hybrid DFT (HSE06) gives the (11-20) surface plane of Sc<sub>4</sub>InC<sub>2</sub>S (space group P-6m2) (5.0 Å thick) a DOS within ~0.2 eV of E<sub>F</sub> of 0.227 states/eV per atom. DFT (PBEsol) predicts that the (10-10) surface of ScZr8 (space group P6/mmm) (22.3 Å film) has a DOS within ~0.2 eV of E<sub>F</sub> of 1.005 states/eV per atom. DFT (r2SCAN) predicts that Ti<sub>3</sub>VC<sub>2</sub>Sb<sub>2</sub> (space group P3m1) has a DOS within ~0.2 eV of E<sub>F</sub> of 0.478 states/eV per atom. DFT (r2SCAN) predicts that the (11-20) surface plane of NiSiP<sub>2</sub> (space group P3m1) (8.6 Å thick) has a DOS within ~0.2 eV of E<sub>F</sub> of 0.365 states/eV per atom. MS-B86bl gives the (110) surface plane of HfTiMoCo (space group F-43m) (4.4 Å thick) a DOS within ~0.2 eV of E<sub>F</sub> of 1.161 states/eV per atom. DFT (PBEsol) gives the (100) surface of BaPd2Sn2 (space group P4/nmm) (9.5 Å film) a DOS within ~0.2 eV of E<sub>F</sub> of 0.608 states/eV per atom. DFT (r2SCAN) predicts that the (10-10) surface plane of Hf<sub>5</sub>In (space group P-62m) (4.7 Å thick) has a DOS within ~0.2 eV of E<sub>F</sub> of 1.811 states/eV per atom. hybrid DFT (HSE06) predicts that BaRh<sub>2</sub>In<sub>5</sub> (space group Immm) has a DOS within ~0.2 eV of E<sub>F</sub> of 0.430 states/eV per atom. DFT (PBEsol) predicts that CaMgGa3 (space group I-4m2) has a DOS within ~0.2 eV of E<sub>F</sub> of 0.244 states/eV per atom, a G<sub>H</sub> of 37.98 GPa, a Hill-averaged Young's modulus of 92.19 GPa, an elastic tensor component C<sub>11</sub> of 94.17 GPa, an elastic tensor component C<sub>12</sub> of 37.47 GPa and an elastic tensor component C<sub>13</sub> of 25.02 GPa. WC gives Sc<sub>3</sub>Pd<sub>2</sub>Al<sub>3</sub>Si (space group P-62m) a DOS within ~0.2 eV of E<sub>F</sub> of 0.438 states/eV per atom. r2SCAN+D3(BJ) gives the (101) surface plane of Ti<sub>5</sub>Rh<sub>4</sub>Pd (space group P4/mmm) (11.5 Å thick) a DOS within ~0.2 eV of E<sub>F</sub> of 0.874 states/eV per atom. DFT (r2SCAN) gives the (100) surface plane of TiTa<sub>2</sub>Ge<sub>2</sub> (space group P4/mbm) (13.4 Å thick) a DOS within ~0.2 eV of E<sub>F</sub> of 0.561 states/eV per atom. rVV10 gives a 2D form of SbP (space group P-1) (number of layers: 4) a DOS within ~0.2 eV of E<sub>F</sub> of 0.159 states/eV per atom. WC predicts that Zr<sub>6</sub>MoRh (space group I4/mmm) has a DOS within ~0.2 eV of E<sub>F</sub> of 1.097 states/eV per atom. HSEsol gives La<sub>3</sub>Rh<sub>2</sub>CuIn<sub>3</sub> (space group P-62m) a DOS within ~0.2 eV of E<sub>F</sub> of 0.555 states/eV per atom. rev-vdW-DF2 gives the (010) surface plane of ScZrGa<sub>4</sub> (space group Imm2) (13.1 Å thick) a DOS within ~0.2 eV of E<sub>F</sub> of 0.569 states/eV per atom.